Computed values

## Zr3WRe5 (R-3), (01-15) surface plane
r2SCAN results
surface formation energy: 3.1 J m⁻²

## SrPb2SbAs (R3m), (0001) surface plane
r2SCAN+rVV10 results
surface formation energy: 0.3 J m⁻²

## CuZn2GaTe4 (I-42m), (110) surface plane
r2SCAN results
surface formation energy: 0.3 J m⁻²

## orthorhombic praseodymium scandium oxide, (121) surface plane
r2SCAN results
surface formation energy: 1.3 J m⁻²

## ordered Ga2Sn0.875Ge0.125O5 (Pmm2), (101) surface plane
r2SCAN results
surface formation energy: 1.1 J m⁻²

## KPtO3 (Pn-3), (100) surface plane
r2SCAN results
surface formation energy: 0.9 J m⁻²

## CuMg(OH)4 (P21/c), (101) surface
r2SCAN+U+rVV10 results
remark: perhaps lowered by a distortion
surface formation energy: 0.6 J m⁻²

## CaYNiGa3 (I-4m2), (001) surface plane, non-spin-polarized
PBEsol results
surface formation energy: 0.5 J m⁻²